First-principles data

With r2SCAN+rVV10, we obtain for Cs2CeNdS4 (P-3m1) an E_f of -2.13 eV per atom. Calculations on In₂ZnAgBa (Imm2, #44) with DFT (r2SCAN) yield an E_f of -0.36 eV per atom. Calculations on C₁₈H₁₈O₂ (P1̄, #2) with r2SCAN+rVV10 yield an E_f of -0.13 eV per atom. Calculations on Ac4FeOS6 (Cm) with DFT (r2SCAN) yield an E_f of -2.39 eV per atom. Calculations on Al₃Ni₂₀B₆ (Fm3̄m, #225) with DFT (r2SCAN) yield an E_f of -0.40 eV per atom. With r2SCAN+U, we obtain for PuCe₂O₄Se (P4/mmm, #123) an E_f of -3.52 eV per atom. Calculations on PuSrO₅ (C2/c, #15) with DFT (r2SCAN) yield an E_f of -2.39 eV per atom. Calculations on HfCo6Ga5 (Cmmm) with DFT (r2SCAN) yield an E_f of -0.26 eV per atom. With DFT (r2SCAN), we obtain for Sn₆Cu₄Zr₃ (I4/mmm, #139) an E_f of -0.23 eV per atom. Calculations on Sc2MgPd4Zn (R-3m) with DFT (r2SCAN) yield an E_f of -0.81 eV per atom. Calculations on FrBa2Nb3O10 (P4/mmm) with DFT (r2SCAN) yield an E_f of -3.04 eV per atom. With DFT (r2SCAN), we obtain for Ba2Pt4InAs3 (P-4m2) an E_f of -0.80 eV per atom.